Computed values

amorphous-phase InGaZnO4, O atom (neighbours Ga at 1.87 Å (which has 4 O), Zn at 1.90 Å (4 O), In at 2.10 Å (5 O)), quenched, defect-free, sample ID 2, 1 eV broadening applied, energy calibrant: measured ZnO peak
functional: LAK with a full core hole on r2SCAN geometries
remark: such values missed their lab check; a learned potential made the glass
O K-edge onset energy (σ = 0.25 Mb): 531.83 eV
O K-edge XAS centroid (528–548 eV): 538.58 eV
O K-edge NEXAFS peak position (1st of 2): 534.7 eV
O K-edge photoabsorption peak location (no. 2 of 2): 538.0 eV